Relaxed structures from a DFT study of these cases:
- N on O's site with added F near the interface of amorphous SiO2 on amorphous InGaZnO4 (model 2)
- N on O's site near the interface of amorphous SiO2 on amorphous InGaZnO4 (model 2)

They can include metastable forms and reference structures, such as a clean host or a free molecule. Learned potentials proposed many of the starting structures, and made any amorphous part.

A periodic cell (Ga20In20NO149Si35Zn20, charge +3), relaxed in r2SCAN:
245
Lattice="11 0 0 0 11 0 0 0 26.7144" pbc="T T T"
O 4.78 3.073 0.005
O 3.554 9.162 0.011
In 8.303 5.709 0.085
O 1.36 6.919 0.097
In 10.998 9.101 0.096
Zn 9.007 1.146 0.241
O 7.013 1.392 0.199
Zn 10.707 3.438 0.606
O 7.249 3.897 0.617
O 6.616 6.864 0.738
O 6.79 9.429 0.929
Zn 5.891 0.11 0.961
O 9.743 10.56 1.028
Zn 2.881 7.685 1.127
Ga 2.573 10.547 1.083
O 9.908 7.843 1.385
Zn 2.382 2.615 1.739
Zn 0.071 6.3 1.684
O 4.245 0 1.819
O 9.56 2.396 1.84
O 3.932 6.325 1.839
O 1.611 9.099 1.811
O 0.99 4.155 1.97
O 1.623 0.876 2.102
O 9.146 5.384 2.085
In 8.534 9.209 2.253
Zn 10.523 0.726 2.487
In 7.954 3.462 2.68
In 5.754 6.701 2.671
O 3.434 3.379 3.116
In 2.839 5.349 3.343
O 1.206 6.712 3.271
O 6.595 2.045 3.39
O 7.511 7.704 3.436
Ga 4.552 10.246 3.499
Ga 1.666 8.486 3.623
O 8.913 10.809 3.558
O 6.84 5.126 3.689
Ga 8.585 6.103 3.735
In 0.153 3.535 3.781
O 3.558 8.726 3.847
O 6.327 10.184 3.896
Zn 4.818 2.441 4.049
Zn 1.915 0.658 4.109
O 0.249 1.576 4.313
Ga 7.341 0.696 4.434
O 9.286 4.062 4.411
O 3.813 0.653 4.462
O 4.49 6.275 4.542
O 0.904 9.881 4.577
Zn 10.051 0.041 5.157
O 1.608 4.577 5.187
O 9.466 6.737 5.247
Zn 6.843 8.705 5.257
Ga 5.866 5.206 5.411
O 8.635 1.336 5.643
Ga 3.836 7.743 5.649
O 4.715 3.681 5.735
O 1.878 7.717 5.729
In 0.376 6.235 6.115
O 6.698 6.832 6.145
O 6.157 1.083 6.224
Ga 2.894 3.614 6.215
O 5.047 9.052 6.217
O 8.28 9.639 6.245
Ga 1.102 9.39 6.44
In 4.338 0.128 6.473
In 9.148 3.152 6.46
O 7.278 4.372 6.471
O 2.629 1.808 6.562
Ga 8.336 6.027 6.699
O 10.977 10.867 6.871
O 9.883 5.043 7.219
O 4.095 6.583 7.189
O 2.637 10.059 7.204
Zn 7.763 0.355 7.27
Zn 6.194 2.842 7.277
Ga 1.023 1.255 7.383
O 10.959 2.721 7.511
O 10.899 8.369 7.596
Ga 9.078 8.863 7.669
Zn 5.791 7.262 7.915
O 2.75 4.084 8.017
O 7.976 2.163 8.159
O 1.118 6.117 8.225
O 8.488 7.189 8.201
Ga 2.938 5.95 8.393
Zn 0.375 4.299 8.513
O 4.554 0.647 8.636
Zn 3.314 2.328 8.782
O 8.216 9.967 8.949
O 1.719 1.03 9.118
O 5.45 3.177 9.093
In 3.455 9.891 9.091
O 6.578 5.888 9.202
Ga 0.611 7.759 9.264
O 5.101 8.436 9.435
O 2.477 7.975 9.494
Ga 8.459 2.594 9.848
Ga 8.395 6.11 9.765
Ga 5.505 4.727 10.066
O 3.734 5.657 10.153
O 10.353 6.695 10.222
Zn 9.62 10.609 10.166
O 9.906 1.503 10.258
O 8.903 4.348 10.282
Ga 0.722 1.804 10.418
In 5.267 1.479 10.484
O 0.954 3.654 10.451
In 6.854 9.046 10.514
O 0.046 9.254 10.488
Ga 3.918 7.541 10.829
O 3.552 2.687 10.856
Ga 2.652 4.236 11.106
O 3.421 10.496 11.082
O 7.273 2.145 11.243
N 0.174 6.039 11.213
O 7.984 7.279 11.186
O 5.954 10.769 11.458
Zn 10.323 4.349 11.67
O 8.516 9.938 11.72
In 1.567 9.96 11.76
O 5.808 4.841 11.892
O 5.447 8.017 12.029
O 0.971 1.024 12.057
O 2.829 8.13 12.252
In 9.647 8.31 12.29
O 10.87 6.678 12.533
In 7.514 0.496 12.712
Zn 6.911 3.488 12.709
O 2.509 5.128 12.664
In 6.798 6.506 12.82
In 4.45 9.764 12.863
Zn 1.655 6.915 13.18
O 0.387 9.179 13.432
O 8.12 4.819 13.54
O 10.38 3.606 13.556
O 6.204 2.029 13.742
O 9.255 0.822 13.829
In 0.671 1.987 13.799
O 2.624 10.459 13.842
O 8.32 7.636 13.883
O 5.878 10.579 14.222
In 3.597 5.035 14.332
O 5.372 6.236 14.45
O 2.387 2.945 14.559
Si 9.209 4.208 14.591
Si 1.314 9.892 14.572
Si 5.772 1.032 14.959
O 0.376 0.184 15.077
O 2.286 6.518 15.102
Si 9.684 0.063 15.177
O 9.042 9.611 15.331
O 8.422 3.07 15.424
Si 8.29 8.181 15.41
O 4.296 1.339 15.546
O 9.908 5.119 15.748
O 4.139 8.239 15.705
Si 5.411 7.233 15.769
O 6.72 8.145 15.835
O 1.573 8.955 15.843
Si 3.24 2.489 15.86
O 4.098 3.938 16.131
Si 2.626 7.759 16.12
O 6.8 1.18 16.201
O 9.387 0.895 16.506
Si 8.176 1.951 16.569
O 9.05 7.364 16.556
O 5.22 6.192 16.999
O 2.283 2.141 17.062
Si 9.484 5.922 17.124
Si 4.804 4.707 17.463
O 2.603 7.434 17.679
O 6.059 3.842 17.899
O 8.264 5.19 17.898
O 8.241 2.554 18.049
O 10.646 6.144 18.215
O 0.474 0.757 18.321
Si 1.736 1.767 18.534
Si 7.542 3.907 18.573
O 3.705 4.713 18.613
O 1.265 3.13 19.244
Si 2.637 7.845 19.254
O 9.872 9.695 19.329
O 2.909 1.013 19.364
O 3.083 9.373 19.485
Si 10.793 0.018 19.598
Si 10.915 6.511 19.79
O 1.186 7.5 19.848
O 3.694 6.914 20.024
Si 3.828 5.32 20.137
O 7.497 3.9 20.174
Si 2.648 10.704 20.308
O 9.881 1.084 20.418
O 9.74 7.361 20.516
O 1.058 10.615 20.545
O 0.153 5.106 20.573
Si 1.241 3.905 20.667
O 5.278 5.075 20.719
Si 9.332 8.919 20.692
O 2.677 4.59 20.982
O 7.747 8.961 21.047
Si 6.546 4.383 21.407
O 3.373 10.894 21.723
O 0.991 2.783 21.801
Si 9.398 0.53 21.869
O 9.894 9.934 21.892
O 7.781 0.457 21.969
O 5.981 3.148 22.287
O 7.325 5.467 22.282
O 5.649 9.802 22.265
Si 7.242 9.933 22.268
Si 4.426 10.624 22.906
O 10.034 1.478 23.008
Si 0.461 2.223 23.21
O 8.848 7.346 23.43
O 5.025 0.995 23.524
O 9.596 4.926 23.461
Si 8.245 5.839 23.55
Si 5.411 2.552 23.662
O 7.819 9.651 23.769
O 1.392 1.177 24.053
O 3.756 9.759 24.1
O 4.022 3.259 24.202
O 0.485 3.452 24.256
O 0.925 5.974 24.402
Si 8.869 8.608 24.439
Si 10.761 4.851 24.547
O 6.532 2.809 24.818
O 7.492 5.593 24.931
O 3.193 7.28 24.926
O 10.302 9.139 24.889
Si 3.995 8.661 25.251
O 5.588 8.37 25.403
Si 2.079 6.251 25.497
Si 1.193 1.228 25.668
Si 3.51 3.41 25.722
O 2.813 4.847 25.942
O 8.164 8.105 25.856
O 10.204 4.882 26.105
O 10.773 1.796 26.205
O 2.399 2.281 26.279
O 1.482 10.759 26.284
Si 6.397 2.853 26.433
Si 6.704 8.218 26.546

A periodic cell (Ga20In20NO149Si35Zn20, charge +5), relaxed in HSE06:
245
Lattice="11 0 0 0 11 0 0 0 26.7144" pbc="T T T"
Zn 8.933 1.246 0.138
O 1.291 6.868 0.09
In 10.852 9.23 0.063
O 6.932 1.405 0.16
Zn 10.762 3.483 0.537
O 7.173 3.893 0.604
O 6.553 6.854 0.672
Zn 5.782 0.095 0.845
O 6.694 9.425 0.855
Zn 2.823 7.758 0.955
Ga 2.51 10.593 1.016
O 9.588 10.658 0.99
O 9.9 8.015 1.482
Zn 10.974 6.399 1.607
O 1.561 9.129 1.732
O 9.576 2.51 1.82
Zn 2.487 2.567 1.76
O 3.781 6.407 1.804
O 4.179 10.973 1.797
O 1.042 4.168 1.965
O 9.085 5.472 1.994
O 1.559 0.904 2.057
In 8.398 9.296 2.197
Zn 10.356 0.75 2.46
In 7.901 3.505 2.648
In 5.602 6.76 2.572
O 3.572 3.409 3.049
In 2.76 5.293 3.214
O 6.571 2.063 3.281
O 7.28 7.826 3.303
O 1.061 6.771 3.38
Ga 8.385 6.323 3.486
Ga 1.577 8.58 3.506
Ga 4.412 10.282 3.508
In 0.025 3.437 3.603
O 6.763 5.21 3.595
O 8.782 10.812 3.567
O 3.418 8.758 3.877
Zn 1.726 0.592 4.04
Zn 4.835 2.446 4.148
O 6.144 10.205 4.055
O 0.087 1.529 4.272
O 3.594 0.679 4.41
Ga 7.221 0.729 4.379
O 9.225 3.939 4.362
O 4.387 6.332 4.498
O 0.777 9.821 4.597
O 1.593 4.554 4.987
O 9.284 6.842 4.99
Zn 9.909 0.062 5.21
Ga 5.825 5.287 5.299
In 0.3 6.293 5.407
Zn 6.609 8.764 5.411
O 8.412 1.221 5.735
Ga 3.681 7.711 5.652
O 4.66 3.884 5.797
O 5.847 1.414 5.899
O 1.758 7.716 5.97
O 6.617 6.83 6.137
Ga 2.841 3.817 6.199
O 4.748 9.092 6.349
In 4.144 0.378 6.414
In 9.054 3.085 6.353
O 7.332 4.412 6.399
Ga 8.38 6.031 6.508
Ga 1.044 9.476 6.498
O 8.042 9.574 6.471
O 2.614 2.028 6.684
O 10.982 0.008 6.841
O 10.096 5.236 6.79
Zn 6.091 2.948 7.207
Zn 7.312 0.312 7.3
O 3.934 6.625 7.263
O 2.522 10.307 7.279
Ga 0.958 1.418 7.419
O 10.748 2.811 7.556
O 10.806 8.534 7.764
Ga 8.935 8.731 7.8
O 2.39 4.39 7.933
Zn 5.748 6.762 7.951
O 7.791 2.163 8.138
Zn 0.27 4.564 8.188
O 8.398 6.931 8.21
O 5.474 0.026 8.265
Ga 2.712 6.189 8.543
In 4.003 9.444 8.505
Zn 3.107 2.745 8.907
O 5.094 2.847 8.949
O 0.896 6.164 9.127
O 1.615 1.533 9.166
O 6.33 5.357 9.209
O 8.285 9.741 9.19
Ga 0.709 7.997 9.292
O 2.595 8.065 9.348
O 5.35 8.099 9.491
Ga 8.029 5.834 9.716
Ga 8.336 2.499 9.812
In 5.275 0.996 10.115
O 3.655 5.745 10.209
Zn 9.654 10.575 10.248
O 3.582 10.718 10.248
O 9.806 1.488 10.339
Ga 5.143 4.331 10.252
O 8.883 4.253 10.261
Ga 0.554 2.017 10.524
In 6.998 8.859 10.631
O 0.191 9.247 10.64
O 3.639 3.22 10.898
Ga 4.168 7.46 10.854
O 7.084 1.975 11.141
O 8.144 7.036 11.122
O 0.769 3.746 11.154
Ga 2.454 4.513 11.303
In 2.007 10.209 11.404
O 5.906 10.518 11.568
O 8.559 9.838 11.819
Zn 9.899 4.16 11.923
O 5.894 4.75 11.929
O 0.117 6.773 11.879
O 1.034 0.983 11.983
O 5.634 7.827 12.139
O 3.099 8.411 12.076
In 9.896 8.486 12.461
In 7.435 0.406 12.72
Zn 6.778 3.307 12.744
O 2.688 5.556 12.745
N 10.77 5.832 12.678
In 7.012 6.32 12.841
In 4.667 9.534 13.083
Zn 1.913 7.3 13.295
O 8.275 4.548 13.518
O 0.694 8.919 13.512
O 2.737 10.553 13.597
In 0.983 1.994 13.738
O 10.375 3.236 13.748
O 9.134 0.629 13.826
O 6.253 1.879 13.844
O 0.203 5.897 13.786
O 8.641 7.447 13.839
In 3.694 5.145 14.424
O 5.942 10.47 14.37
O 2.611 3.036 14.501
O 5.575 6.176 14.481
Si 1.512 9.953 14.475
Si 9.236 3.911 14.731
O 0.445 0.169 14.873
Si 5.811 0.924 15.089
Si 9.754 10.972 15.122
O 2.531 6.735 15.168
O 9.394 9.41 15.27
Si 8.586 8.013 15.382
O 8.284 2.895 15.513
O 4.33 1.317 15.614
O 7.012 8.057 15.746
O 4.473 8.294 15.678
Si 5.673 7.193 15.777
O 2.009 9.237 15.813
Si 3.36 2.554 15.878
O 9.937 4.795 15.895
O 4.239 3.974 16.145
Si 2.936 7.957 16.169
O 6.794 0.995 16.36
O 9.418 0.737 16.479
O 9.257 7.143 16.521
Si 8.183 1.76 16.663
O 2.289 2.259 16.995
O 5.436 6.191 17.019
Si 9.6 5.722 17.207
Si 4.948 4.727 17.499
O 2.879 7.633 17.707
O 6.139 3.787 17.947
O 8.371 5.065 18.017
O 8.289 2.404 18.117
O 0.51 0.84 18.265
O 10.768 6.028 18.256
Si 1.77 1.845 18.484
Si 7.618 3.776 18.641
O 3.778 4.821 18.564
O 1.317 3.194 19.228
O 2.957 1.071 19.269
Si 2.768 7.929 19.307
O 9.937 9.747 19.264
Si 10.842 0.077 19.539
O 3.21 9.442 19.585
O 1.275 7.559 19.747
Si 0.028 6.541 19.792
Si 3.905 5.351 20.118
O 3.753 6.946 20.098
O 7.554 3.753 20.235
Si 2.707 10.811 20.283
O 9.915 1.126 20.356
O 9.841 7.416 20.461
O 1.115 10.694 20.476
O 5.38 5.061 20.597
O 0.297 5.186 20.645
Si 9.393 8.965 20.62
Si 1.333 3.941 20.668
O 2.798 4.564 20.961
O 7.802 8.988 20.954
Si 6.57 4.347 21.384
O 3.403 0.079 21.698
Si 9.419 0.565 21.796
O 1.05 2.813 21.782
O 9.932 9.978 21.825
O 7.807 0.475 21.893
O 5.659 9.864 22.131
O 7.322 5.479 22.212
Si 7.256 9.955 22.16
O 5.931 3.17 22.284
Si 4.458 10.666 22.835
O 10.034 1.525 22.935
Si 0.459 2.254 23.161
O 9.539 4.909 23.431
O 8.848 7.343 23.399
Si 8.214 5.852 23.487
O 5.075 0.979 23.555
Si 5.378 2.556 23.649
O 7.781 9.64 23.675
O 1.355 1.197 24.024
O 3.758 9.733 23.962
O 3.965 3.221 24.167
O 0.46 3.473 24.221
O 0.855 5.997 24.369
Si 8.817 8.617 24.381
Si 10.71 4.859 24.501
O 6.477 2.866 24.811
O 7.411 5.625 24.842
O 3.105 7.307 24.923
O 10.229 9.179 24.862
Si 3.946 8.681 25.154
O 5.524 8.346 25.345
Si 2.007 6.247 25.462
Si 1.127 1.264 25.624
Si 3.443 3.407 25.671
O 8.115 8.12 25.809
O 2.761 4.849 25.877
O 10.14 4.895 26.06
O 10.709 1.841 26.153
O 2.337 2.288 26.254
O 1.373 10.794 26.26
Si 6.31 2.86 26.414
Si 6.645 8.205 26.476
O 3.506 9.251 26.611
O 4.699 3.077 26.692
In 8.191 5.644 26.691

A periodic cell (Ga20In20NO149Si35Zn20, charge +4, net moment 1 μB), relaxed in HSE06:
245
Lattice="11 0 0 0 11 0 0 0 26.7144" pbc="T T T"
In 8.204 5.629 0
O 1.3 6.828 0.102
In 10.866 9.194 0.089
Zn 8.961 1.222 0.195
O 6.953 1.376 0.21
Zn 10.755 3.467 0.543
O 7.206 3.858 0.621
O 6.563 6.818 0.716
Zn 5.81 0.051 0.875
O 6.729 9.391 0.868
Zn 2.822 7.693 1.021
O 9.62 10.628 1.005
Ga 2.533 10.527 1.053
O 9.887 7.987 1.486
Zn 10.985 6.393 1.645
Zn 2.455 2.545 1.692
O 9.606 2.462 1.842
O 3.831 6.345 1.811
O 1.565 9.076 1.771
O 4.198 10.963 1.807
O 1.059 4.131 1.927
O 9.113 5.45 1.997
O 1.595 0.853 2.081
In 8.414 9.291 2.247
Zn 10.468 0.706 2.468
In 5.639 6.711 2.633
In 7.957 3.484 2.677
O 3.534 3.361 3.001
In 2.79 5.269 3.224
O 6.635 2.084 3.418
O 1.085 6.717 3.369
O 7.342 7.776 3.36
Ga 8.455 6.253 3.547
Ga 4.533 10.232 3.502
In 0.099 3.416 3.604
O 6.823 5.169 3.624
Ga 1.646 8.524 3.572
O 8.909 10.8 3.583
O 3.516 8.708 3.793
O 6.319 10.218 3.854
Zn 4.833 2.426 4.03
Zn 1.896 0.607 4.079
O 0.247 1.535 4.298
O 9.316 4.001 4.338
Ga 7.332 0.71 4.446
O 3.786 0.645 4.459
O 4.454 6.256 4.514
O 0.896 9.845 4.61
O 1.648 4.512 4.989
O 9.347 6.817 5.045
Zn 10.085 0.039 5.175
Zn 6.789 8.722 5.284
Ga 5.897 5.219 5.356
In 0.346 6.238 5.466
Ga 3.791 7.705 5.635
O 8.649 1.298 5.663
O 4.753 3.72 5.701
O 1.838 7.689 5.799
Ga 2.925 3.713 6.141
O 4.973 9.068 6.098
O 6.162 1.064 6.166
O 6.686 6.797 6.168
In 9.199 3.142 6.365
O 7.385 4.368 6.411
O 8.228 9.563 6.357
In 4.333 0.122 6.454
Ga 1.1 9.39 6.509
O 2.689 1.913 6.616
Ga 8.412 6.019 6.581
O 10.114 5.144 6.827
O 0.057 10.936 6.878
Zn 6.247 2.831 7.214
O 3.995 6.632 7.226
Zn 7.773 0.335 7.262
O 2.638 10.088 7.254
Ga 1.058 1.338 7.419
O 10.894 2.748 7.57
O 10.889 8.406 7.684
Ga 9.053 8.745 7.751
O 2.582 4.263 7.888
Zn 5.749 7.047 7.954
O 7.98 2.159 8.14
Zn 0.41 4.462 8.208
O 8.513 6.992 8.232
Ga 2.823 6.08 8.483
O 4.693 0.489 8.582
Zn 3.379 2.479 8.597
O 5.264 3.069 8.906
O 1.025 6.139 8.852
O 8.286 9.859 9.045
O 1.828 1.355 9.139
In 3.626 9.791 9.057
O 6.393 5.623 9.211
Ga 0.708 7.929 9.34
O 2.619 7.998 9.489
O 5.237 8.335 9.463
Ga 8.478 2.588 9.818
Ga 8.097 5.969 9.772
O 8.99 4.373 10.203
Ga 5.284 4.476 10.168
O 3.691 5.664 10.21
O 0.386 9.6 10.218
Zn 9.716 10.59 10.174
O 9.919 1.529 10.308
In 5.185 1.348 10.436
Ga 0.724 1.879 10.464
In 6.961 8.987 10.552
O 1.009 3.662 10.861
O 10.652 7.25 10.946
Ga 4.024 7.493 10.854
O 3.959 3.043 11.017
O 3.568 10.628 11.036
O 7.226 2.169 11.161
O 7.999 7.166 11.192
Ga 2.681 4.303 11.299
O 6.078 10.723 11.435
Zn 10.315 4.312 11.663
N 10.964 6.202 11.688
In 1.7 10.066 11.736
O 8.64 9.885 11.765
O 5.87 4.86 11.908
O 1.024 1.047 12.079
O 5.494 8.003 12.063
O 2.889 8.226 12.197
In 7.578 0.524 12.64
In 9.646 8.338 12.611
Zn 6.875 3.465 12.72
O 2.616 5.33 12.773
In 4.531 9.78 12.826
In 6.791 6.47 12.868
O 10.876 6.558 12.974
Zn 1.778 7.104 13.323
O 0.518 9.135 13.423
O 10.371 3.573 13.581
O 8.121 4.778 13.581
O 6.288 1.955 13.723
O 9.234 0.778 13.835
In 0.734 2.039 13.8
O 2.676 10.492 13.809
O 8.258 7.59 13.985
O 5.877 10.537 14.227
In 3.608 5.128 14.475
O 5.388 6.323 14.532
O 2.417 2.998 14.579
Si 9.212 4.169 14.627
Si 1.383 9.941 14.569
Si 5.804 0.991 14.945
O 0.39 0.205 15.015
Si 9.704 0.038 15.166
O 2.33 6.635 15.203
O 9.162 9.531 15.286
O 4.332 1.376 15.496
O 8.451 3.02 15.46
Si 8.305 8.165 15.51
O 9.914 5.087 15.775
Si 3.277 2.504 15.864
Si 5.446 7.285 15.875
O 4.196 8.309 15.852
O 1.65 9.069 15.879
O 6.759 8.193 15.977
O 6.807 1.13 16.203
O 4.125 3.952 16.166
Si 2.672 7.864 16.229
O 9.379 0.817 16.513
Si 8.18 1.891 16.584
O 9.078 7.327 16.616
O 2.319 2.114 17.05
O 5.244 6.198 17.061
Si 9.52 5.875 17.163
Si 4.831 4.71 17.51
O 2.585 7.505 17.766
O 6.082 3.835 17.919
O 8.318 5.127 17.94
O 8.231 2.489 18.062
O 10.691 6.12 18.233
O 0.485 0.746 18.308
Si 1.75 1.75 18.52
Si 7.565 3.854 18.591
O 3.704 4.714 18.625
O 1.278 3.114 19.225
O 9.893 9.675 19.304
O 2.916 0.993 19.35
Si 2.643 7.843 19.355
Si 10.794 0.009 19.58
O 3.101 9.359 19.603
Si 10.923 6.487 19.814
O 1.196 7.466 19.931
O 3.704 6.887 20.079
O 7.505 3.838 20.187
Si 3.816 5.29 20.158
Si 2.642 10.723 20.338
O 9.853 1.059 20.382
O 9.731 7.345 20.495
O 1.05 10.636 20.546
O 0.138 5.07 20.579
Si 1.23 3.876 20.654
O 5.262 4.994 20.712
Si 9.326 8.903 20.655
O 2.658 4.562 20.987
O 7.737 8.945 20.99
Si 6.541 4.334 21.396
O 3.353 10.971 21.749
Si 9.371 0.505 21.831
O 0.973 2.745 21.773
O 7.759 0.426 21.939
O 9.87 9.914 21.861
O 7.292 5.466 22.229
O 5.621 9.796 22.191
Si 7.216 9.903 22.211
O 6.006 3.104 22.297
Si 4.427 10.615 22.884
O 9.999 1.455 22.97
Si 0.423 2.197 23.174
O 9.537 4.888 23.419
O 8.836 7.31 23.414
Si 8.203 5.818 23.5
O 5.056 0.946 23.554
Si 5.416 2.511 23.658
O 7.758 9.594 23.721
O 1.344 1.155 24.03
O 3.749 9.713 24.045
O 4.015 3.211 24.166
O 0.438 3.431 24.213
O 0.861 5.951 24.378
Si 8.812 8.575 24.41
Si 10.703 4.824 24.498
O 6.513 2.789 24.83
O 7.416 5.569 24.861
O 3.11 7.266 24.931
O 10.223 9.14 24.886
Si 3.952 8.629 25.206
O 5.531 8.295 25.379
Si 2.011 6.208 25.475
Si 1.151 1.219 25.637
Si 3.478 3.381 25.668
O 8.118 8.05 25.829
O 2.773 4.809 25.875
O 10.13 4.857 26.05
O 10.746 1.809 26.18
O 2.377 2.247 26.237
O 1.407 10.753 26.278
Si 6.342 2.825 26.434
Si 6.655 8.161 26.512
O 4.73 3.061 26.694
O 3.519 9.177 26.668

A periodic cell (FGa20In20NO149Si35Zn20, charge +6), relaxed in r2SCAN:
246
Lattice="11 0 0 0 11 0 0 0 26.7144" pbc="T T T"
In 0.001 9.043 0.029
In 8.36 5.828 0.058
O 3.481 9.018 0.119
Zn 8.996 1.203 0.183
O 6.983 1.515 0.171
Zn 10.714 3.549 0.549
O 7.199 4.013 0.553
O 6.641 6.93 0.728
Zn 5.85 0.194 0.841
O 6.758 9.509 0.863
O 9.729 10.591 1.028
Ga 2.55 10.491 1.06
Zn 2.632 7.539 1.196
O 9.704 7.865 1.27
O 4.223 0.037 1.747
Zn 2.322 2.523 1.652
O 3.893 6.2 1.689
O 9.566 2.441 1.823
O 1.443 9.166 1.807
O 1.022 4.062 1.969
O 9.083 5.368 2.059
O 1.615 0.813 2.178
In 8.396 9.207 2.236
Zn 10.68 6.6 2.303
Zn 10.519 0.701 2.448
In 7.853 3.444 2.531
In 5.671 6.628 2.559
O 1.455 6.837 2.92
O 3.369 3.218 3.072
In 2.763 5.195 3.143
O 6.588 2.012 3.367
O 7.419 7.625 3.425
Ga 4.583 10.218 3.388
O 8.973 10.797 3.495
O 6.73 5.058 3.619
Ga 1.661 8.588 3.614
In 10.986 3.542 3.681
O 3.567 8.708 3.692
Ga 8.467 5.994 3.783
O 6.382 10.16 3.762
Zn 4.79 2.344 3.97
O 0.102 1.553 4.172
Zn 1.921 0.83 4.259
O 9.111 4.065 4.349
Ga 7.319 0.666 4.403
O 4.401 6.178 4.433
O 10.028 6.785 4.368
O 3.869 0.558 4.457
O 0.926 9.981 4.628
O 1.48 4.61 5.029
Zn 6.9 8.636 5.1
Zn 10.038 10.933 5.156
Ga 5.729 5.099 5.296
Ga 3.734 7.637 5.452
O 1.827 7.736 5.541
O 8.63 1.262 5.614
O 4.578 3.564 5.605
Ga 2.734 3.551 6.013
In 0.258 6.318 5.975
O 5.035 8.933 5.973
O 8.386 9.522 6.029
O 2.257 1.746 6.141
O 6.668 6.739 6.119
O 6.181 0.935 6.213
In 8.945 3.21 6.3
O 7.022 4.232 6.419
In 4.343 10.966 6.44
Ga 1.135 9.431 6.45
O 10.948 10.885 6.922
O 9.566 5.31 6.993
O 3.982 6.602 7.116
Zn 6.047 2.691 7.189
Zn 7.838 0.399 7.269
Ga 0.827 1.443 7.325
O 10.781 2.933 7.285
Ga 7.777 5.819 7.272
O 2.708 9.864 7.271
O 10.939 8.263 7.449
Zn 5.574 7.693 7.49
Ga 9.152 8.856 7.517
O 2.729 3.972 7.81
O 7.989 2.279 8.111
O 1.065 6.055 8.247
Zn 10.891 4.494 8.344
Ga 2.928 5.757 8.32
O 8.38 7.408 8.384
O 4.436 0.588 8.52
O 8.441 10.152 8.72
Zn 3.303 2.361 8.791
O 1.579 1.437 9.008
O 5.317 3.069 8.971
O 7.125 5.381 9.027
O 5.501 8.73 9.03
In 3.613 9.667 9.135
Ga 0.706 7.771 9.205
O 2.618 7.748 9.625
Ga 8.605 2.737 9.76
Ga 5.665 4.652 9.82
Ga 8.703 6.197 9.818
Zn 9.922 10.672 9.906
O 9.533 4.451 9.965
O 3.886 5.408 9.99
O 0.465 9.502 9.997
In 7.172 9.027 10.168
In 5.347 1.289 10.305
O 9.962 1.588 10.254
Ga 0.731 2.076 10.494
O 10.498 6.95 10.457
O 3.603 2.372 10.9
O 1.276 3.819 10.943
O 7.303 2.217 11.045
O 3.553 10.576 11.037
Zn 0.085 5.236 11.189
Ga 3.558 7.101 11.178
O 7.965 7.208 11.194
O 6.205 10.612 11.301
Ga 3.126 4.139 11.381
O 8.834 9.835 11.462
O 5.918 4.809 11.644
In 1.587 10.06 11.641
O 5.249 7.751 11.762
O 1.079 1.084 11.981
In 7.798 0.526 12.334
O 2.708 5.804 12.306
In 9.64 8.1 12.313
O 2.75 8.383 12.372
Zn 6.489 3.322 12.638
In 4.578 9.588 12.612
In 6.678 6.468 12.712
F 10.836 6.28 12.952
In 2.689 1.721 13.092
O 3.771 3.526 13.105
O 0.354 9.06 13.314
Zn 1.552 7.249 13.41
O 6.247 1.693 13.532
O 7.883 4.659 13.563
O 9.035 0.913 13.843
O 2.404 10.688 13.775
O 8.273 7.478 13.868
O 5.492 10.358 14.242
In 3.535 5.184 14.252
O 5.348 6.291 14.393
Si 1.131 9.982 14.506
Si 5.614 0.857 14.784
O 1.942 2.808 14.892
Si 8.477 4.304 14.963
O 0.125 0.057 15.134
Si 9.5 0.08 15.119
O 4.127 1.525 15.111
O 2.182 6.51 15.153
O 8.886 9.589 15.16
Si 8.203 8.158 15.363
N 0.195 2.712 15.531
O 7.888 3.028 15.619
Si 5.351 7.255 15.744
O 4.067 8.222 15.683
O 1.546 8.963 15.671
O 9.589 5.063 15.796
O 6.648 8.172 15.787
Si 3.178 2.538 15.953
O 3.941 4.009 16.142
Si 2.561 7.805 16.131
O 6.449 0.996 16.173
O 9.082 0.839 16.482
O 0.13 2.834 16.621
O 8.925 7.359 16.562
Si 7.784 1.752 16.676
O 5.189 6.189 16.949
Si 9.278 5.942 17.231
O 2.602 2.005 17.306
Si 4.651 4.763 17.479
O 2.502 7.563 17.692
O 8.079 5.088 17.888
O 5.845 3.827 17.952
O 7.894 2.39 18.134
O 10.472 6.116 18.263
O 0.51 0.813 18.38
Si 7.326 3.829 18.622
O 3.548 4.877 18.61
Si 1.799 1.78 18.703
O 1.269 3.202 19.241
Si 2.515 7.931 19.287
O 9.791 9.745 19.312
O 2.95 9.452 19.545
Si 10.722 0.06 19.609
O 2.865 1.079 19.677
Si 10.799 6.543 19.833
O 1.05 7.548 19.818
O 3.567 7.016 20.073
O 7.389 3.907 20.208
Si 3.729 5.426 20.156
O 9.782 1.132 20.39
O 9.607 7.406 20.51
Si 2.522 10.706 20.483
O 0.085 5.142 20.598
O 5.215 5.185 20.646
O 0.922 10.636 20.62
Si 1.197 3.957 20.686
Si 9.209 8.977 20.669
O 2.62 4.657 21.022
O 7.617 9.04 21.009
Si 6.431 4.47 21.403
Si 9.294 0.586 21.848
O 0.935 2.797 21.776
O 9.761 9.978 21.882
O 3.163 10.795 21.934
O 7.675 0.532 21.954
Si 7.12 10.01 22.239
O 5.82 3.258 22.269
O 7.23 5.553 22.262
O 5.529 9.88 22.308
O 9.966 1.504 22.988
Si 4.328 10.678 23.024
Si 0.398 2.239 23.185
O 9.524 4.976 23.391
O 8.816 7.423 23.383
O 4.912 1.097 23.53
Si 8.202 5.915 23.487
Si 5.284 2.653 23.647
O 7.709 9.707 23.738
O 1.337 1.209 24.041
O 3.912 3.374 24.199
O 0.407 3.477 24.218
O 0.862 6.015 24.265
O 3.741 9.898 24.314
Si 8.79 8.696 24.382
Si 10.708 4.892 24.466
O 6.44 2.92 24.773
O 3.168 7.317 24.798
O 7.48 5.689 24.904
O 10.199 9.285 24.869
Si 3.935 8.653 25.309
Si 1.989 6.362 25.37
O 5.53 8.37 25.409
Si 1.168 1.263 25.652
Si 3.42 3.535 25.72
O 8.116 8.149 25.795
O 2.663 4.948 25.932
O 10.162 4.926 26.024
O 10.758 1.837 26.22
O 2.352 2.344 26.277
O 1.474 10.801 26.284
Si 6.329 2.969 26.381
Si 6.669 8.264 26.512
O 1.243 7.159 26.584
O 4.716 3.202 26.7
